crystal; method; remark; result
Se-substitutional Ni in freestanding ML 2H-WSe2; r²SCAN+rVV10; not checked against measurements; formation energy when neutral (from fcc Ni and solid Se) 3.41 eV
vanadium substituent on the Mo sublattice of unsupported monolayer 2H-MoS2; HSE; "a hybrid suits the metal reservoir poorly; a lower bound, as the guest's own compounds aren't counted; not checked against measurements"; "E_form of the neutral defect, Mo-rich, V reference: bcc bulk 0.28 eV; E_form of the neutral defect, S-rich, V reference: bcc bulk -2.64 eV"